With r²SCAN, we obtain for Ca$_3$Bi$_3$As$_2$PS$_3$ in Cm a formation energy per atom of -1.07 eV atom⁻¹. Calculations on TiWO$_5$ in C2/c with LDA (remark: doubtful: it includes the strain energy of another functional's geometry) yield a formation energy per atom of -2.83 eV atom⁻¹. Calculations on TaW$_7$ in P4/mmm with TPSS yield a formation energy per atom of -0.05 eV atom⁻¹. Calculations on Mg$_4$ZrNbFe$_2$Rh$_8$ in I4/mmm with PBEsol yield a formation energy per atom of -0.46 eV atom⁻¹.